Ta substituted for Ti at the (011) twin boundary in TiSi₂ (C54 structure), 0.88 solute atoms per nm², axes named a < b < c
functional: LAK + Landauer transport
remark: the same calculation in r2SCAN missed its lab check on pure metals' clean boundaries; the solute hardly binds there; the solute's site lies off the boundary plane; may not be converged
solute contribution to the specific grain boundary resistance: 0.050 fΩ m²
RA: 0.864 fΩ m²
mean electron reflectance: 34.7 %
Landauer conductance per unit area: 0.4017 ×10¹⁵ S/m²

Ru-decorated Σ3(112)/[11̄0] STGB in fcc-Cu, on Cu sites, solute coverage 3.19 atoms/nm²
functional: PBEsol + Landauer transport
remark: the same calculation in r2SCAN missed its lab check on pure metals' clean boundaries; may not be converged
solute contribution to the specific grain boundary resistance: 0.469 fΩ m²
RA: 0.573 fΩ m²
mean electron reflectance: 39.3 %
Landauer conductance per unit area: 0.6851 ×10¹⁵ S/m²

Ru at the Σ3 (111)[1-10] symmetric tilt grain boundary in bcc Mo, substituting for Mo, 2.91 solute atoms per nm²
functional: PBEsol + Landauer transport
remark: the same calculation in r2SCAN missed its lab check on pure metals' clean boundaries; may not be converged
solute contribution to the specific grain boundary resistance: 0.132 fΩ m²
RA: 0.904 fΩ m²
mean electron reflectance: 53.1 %
Landauer conductance per unit area: 0.5872 ×10¹⁵ S/m²

Zn guest atoms at the symmetric (101̄2)[12̄10] tilt boundary of hcp Ru, on Ru sites, solute coverage 1.46 atoms/nm²
functional: r2SCAN + Landauer transport
remark: this method missed its lab check on pure metals' clean boundaries; may not be converged
solute contribution to the specific grain boundary resistance: 0.011 fΩ m²
RA: 0.555 fΩ m²
mean electron reflectance: 49.2 %
Landauer conductance per unit area: 0.8857 ×10¹⁵ S/m²